First-principles data

crystal; system; functional; remark; result
sulfur at the coincidence-site-lattice interface between ruthenium (0001) and titanium (0001); one impurity atom per 1.01 nm², near-coincidence match of 16:13 surface cells, in-plane rotation 13.9°, misfit accommodated by straining the titanium 2.2% and 2.2%; r2SCAN; "not checked against measurements; an idealized interface, with no sites tried inside the Ti; the conductor would break within itself first"; free-surface segregation energy from a substitutional site in bulk Ru (negative if bound) (solute on the Ru fracture surface) -4.84 eV
Zr at the coincidence-site interface formed by Ru(0001) and WC-structure TaN(0001) with Ta termination; interfacial solute density of one atom per 1.01 nm², 16:13 surface cells in coincidence at 13.9°, TaN side strained by 2.2% and 2.2%; r2SCAN; "not checked against measurements; an idealized interface, with no sites tried inside the TaN; the host has moments that may be an artifact; the conductor would break within itself first"; free-surface segregation energy from a substitutional site in bulk Ru (negative if bound) (solute on the TaN fracture surface) -0.15 eV